GaAl2N3 (Cm) was studied in a search for surface states (r²SCAN) (remark: may differ on a face or cut of like energy), where its calculated reach of empty surface states into the gap equals 0.73 eV, its calculated reach of filled surface states into the gap equals 0.37 eV and its calculated part of the gap that surface states fill equals 1.10 eV.

Fe7Ni5 (Cmmm) (double counting: fixed, kelvin: 600) was studied in r²SCAN+DMFT at 600 K with a fixed double counting, where its magnetic ions' share of the states at the poorer edge of the gap by DMFT, taken as 0 if there is no gap or a wide band sets it equals 0.00 %.

Within r2SCAN, BaBi4O9 (P2/c) is found to have a magnetic moment of 0.00 μB/atom.

Within a search for surface states (r²SCAN), ordered In0.5Ga0.5N (Pmc2_1) (remark: may differ on a face or cut of like energy) is found to have a calculated reach of empty surface states into the gap of 0.00 eV, a calculated reach of filled surface states into the gap of 0.02 eV and a calculated part of the gap that surface states fill of 0.03 eV.

Within HSE06, Ba4Bi4Se11 (Pnnm) is found to have a calculated least direct gap of 1.44 eV and a calculated band gap with spin-orbit coupling of 1.14 eV.

Within r2SCAN, Hf2S (C2/m) is found to have a volume of 20.6 Å³/atom.

Nb5Co (Cmmm) was studied in r2SCAN, where its calculated band gap equals 0.00 eV.

Within r²SCAN+rVV10, a (01-1) slab of Ag4SnSe5 (P-1) is found to have a surface energy of 0.27 J/m2.

Within r2SCAN, Ca2Pd4As3 (P-62m) is found to have a bulk modulus of 97 GPa.

InMo3Te3 (P6_3/m) was studied in r²SCAN+rVV10, where its bulk modulus equals 43 GPa.

Within r2SCAN, TiS (P4/nmm) (remark: the magnetic order is undecided) is found to have a largest atomic moment of 0.22 μB, a magnetisation of 0.10 T, a size of the spin polarisation at Fermi level of 10 % and a lead of parallel spins over the best other order of 2 meV per magnetic atom.

Within r2SCAN, a (010) slab of YPd8Au2 (C2/m) is found to have a work function of 4.64 eV.